## amorphous Ge22As11Si7Se60
r2SCAN with HSE06's shift results
remark: a learned potential made the glass; this method failed a lab check: Tauc gap, between like materials
calculated optical gap E_opt from Tauc extrapolation: 1.600 eV

## amorphous Si52B24P17Zn7 oxide
r2SCAN with HSE06's shift results
remark: a learned potential made the glass
calculated optical gap E_opt from Tauc extrapolation: 6.810 eV
n at 633 nm: 1.485

## amorphous silicon germanium oxide (Ge/(Si+Ge) = 0.14)
r2SCAN with HSE06's shift results
remark: a learned potential made the glass
calculated optical gap E_opt from Tauc extrapolation: 6.314 eV
n at 633 nm: 1.490

## amorphous Hf57Si24Zr13Al6 oxide
r2SCAN with HSE06's shift results
remark: a learned potential made the glass
calculated optical gap E_opt from Tauc extrapolation: 5.599 eV
n at 633 nm: 1.929

## amorphous Al0.53Ti0.47Ox
r2SCAN with HSE06's shift results
remark: a learned potential made the glass
calculated optical gap E_opt from Tauc extrapolation: 4.201 eV
n at 633 nm: 2.041

## amorphous Hf0.65Zr0.19Y0.11Ti0.05Ox
r2SCAN with HSE06's shift results
remark: a learned potential made the glass
calculated optical gap E_opt from Tauc extrapolation: 4.835 eV
n at 633 nm: 2.109

## amorphous Si0.62Al0.28Mg0.1Ox
r2SCAN with HSE06's shift results
remark: a learned potential made the glass
calculated optical gap E_opt from Tauc extrapolation: 6.382 eV
n at 633 nm: 1.549

## amorphous Hf31Si25Al22Y22 oxide
r2SCAN with HSE06's shift results
remark: a learned potential made the glass
calculated optical gap E_opt from Tauc extrapolation: 5.907 eV
n at 633 nm: 1.849

## amorphous Hf-Zr-O-N (cation ratio Hf:Zr = 68:32, N/(N+O) = 0.41)
r2SCAN with HSE06's shift results
remark: a learned potential made the glass
calculated optical gap E_opt from Tauc extrapolation: 3.300 eV
n at 633 nm: 2.437

## amorphous Ta0.54Zr0.25Al0.21Ox
r2SCAN with HSE06's shift results
remark: a learned potential made the glass
calculated optical gap E_opt from Tauc extrapolation: 4.835 eV
n at 633 nm: 2.045

## amorphous Si0.74B0.26Ox
r2SCAN with HSE06's shift results
remark: a learned potential made the glass
calculated optical gap E_opt from Tauc extrapolation: 8.019 eV
n at 633 nm: 1.467

## amorphous As27Te49Se24
r2SCAN with HSE06's shift results
remark: a learned potential made the glass; this method failed a lab check: Tauc gap, between like materials
calculated optical gap E_opt from Tauc extrapolation: 0.781 eV

## amorphous Ta0.49Zr0.29Hf0.22Ox
r2SCAN with HSE06's shift results
remark: a learned potential made the glass
calculated optical gap E_opt from Tauc extrapolation: 4.789 eV
n at 633 nm: 2.145

## amorphous Hf0.44Al0.3Ta0.26Ox
r2SCAN with HSE06's shift results
remark: a learned potential made the glass
calculated optical gap E_opt from Tauc extrapolation: 4.823 eV
n at 633 nm: 2.013

## amorphous Hf0.53Lu0.3Y0.17Ox
r2SCAN with HSE06's shift results
remark: a learned potential made the glass
calculated optical gap E_opt from Tauc extrapolation: 5.463 eV
n at 633 nm: 2.042

## amorphous Ge–Sb–Se (15 at.% Ge, 34 at.% Sb and 51 at.% Se)
r2SCAN with HSE06's shift results
remark: a learned potential made the glass; this method failed a lab check: Tauc gap, between like materials
calculated optical gap E_opt from Tauc extrapolation: 0.973 eV

## amorphous Ge33Ga17Se50
r2SCAN with HSE06's shift results
remark: a learned potential made the glass; this method failed a lab check: Tauc gap, between like materials
calculated optical gap E_opt from Tauc extrapolation: 0.950 eV

## amorphous Ge–Sb–Te–Se (25 at.% Ge, 25 at.% Sb, 26 at.% Te and 24 at.% Se)
r2SCAN with HSE06's shift results
remark: a learned potential made the glass; this method failed a lab check: Tauc gap, between like materials
calculated optical gap E_opt from Tauc extrapolation: 0.674 eV

## amorphous Zn0.47Sn0.37W0.16Ox
r2SCAN with HSE06's shift results
remark: a learned potential made the glass
calculated optical gap E_opt from Tauc extrapolation: 3.297 eV
n at 633 nm: 2.049

## amorphous In92W8 oxide
r2SCAN with HSE06's shift results
remark: a learned potential made the glass
calculated optical gap E_opt from Tauc extrapolation: 2.599 eV
n at 633 nm: 2.150

## amorphous Al-B-O-N (cation ratio Al:B = 58:42, N/(N+O) = 0.24)
r2SCAN with HSE06's shift results
remark: a learned potential made the glass
calculated optical gap E_opt from Tauc extrapolation: 5.440 eV
n at 633 nm: 1.724

## amorphous Ge–As–Se (17 at.% Ge, 7 at.% As and 76 at.% Se)
r2SCAN with HSE06's shift results
remark: a learned potential made the glass; this method failed a lab check: Tauc gap, between like materials
calculated optical gap E_opt from Tauc extrapolation: 1.769 eV

## amorphous Hf0.61Ta0.33Nb0.06Ox
r2SCAN with HSE06's shift results
remark: a learned potential made the glass
calculated optical gap E_opt from Tauc extrapolation: 4.624 eV
n at 633 nm: 2.101

## amorphous Sn–Ge–Te (8 at.% Sn, 28 at.% Ge and 64 at.% Te)
r2SCAN with HSE06's shift results
remark: a learned potential made the glass; this method failed a lab check: Tauc gap, between like materials
calculated optical gap E_opt from Tauc extrapolation: 0.321 eV

## amorphous Si0.59Sr0.23Ca0.18Ox
r2SCAN with HSE06's shift results
remark: a learned potential made the glass
calculated optical gap E_opt from Tauc extrapolation: 6.236 eV
n at 633 nm: 1.607

## amorphous Hf82Mg13La5 oxide
r2SCAN with HSE06's shift results
remark: a learned potential made the glass
calculated optical gap E_opt from Tauc extrapolation: 5.634 eV
n at 633 nm: 2.057

## amorphous Si–S (42 at.% Si and 58 at.% S)
r2SCAN with HSE06's shift results
remark: a learned potential made the glass; this method failed a lab check: Tauc gap, between like materials
calculated optical gap E_opt from Tauc extrapolation: 2.820 eV

## amorphous Si56Al36Mg8 oxide
r2SCAN with HSE06's shift results
remark: a learned potential made the glass
calculated optical gap E_opt from Tauc extrapolation: 6.416 eV
n at 633 nm: 1.544

## amorphous Ta0.58Ti0.3Nb0.12Ox
r2SCAN with HSE06's shift results
remark: a learned potential made the glass
calculated optical gap E_opt from Tauc extrapolation: 4.382 eV
n at 633 nm: 2.200

## amorphous Hf0.43Al0.35Si0.22Ox
r2SCAN with HSE06's shift results
remark: a learned potential made the glass
calculated optical gap E_opt from Tauc extrapolation: 5.826 eV
n at 633 nm: 1.839

## amorphous Sn67Si20Mg13 oxide
r2SCAN with HSE06's shift results
remark: a learned potential made the glass
calculated optical gap E_opt from Tauc extrapolation: 2.876 eV
n at 633 nm: 1.898

## amorphous Ge–Se–S (49 at.% Ge, 39 at.% Se and 12 at.% S)
r2SCAN with HSE06's shift results
remark: a learned potential made the glass; this method failed a lab check: Tauc gap, between like materials
calculated optical gap E_opt from Tauc extrapolation: 0.924 eV